Calculated properties

With r²SCAN+D3(BJ), we obtain for HfS2SeSn2Te3 in Cm (remark: doubtful: it includes the strain energy of another functional's geometry) a formation energy referenced to the Cm phases of HfSn2S2Se4 and HfSn2S2Te4 of -12.56 meV per atom.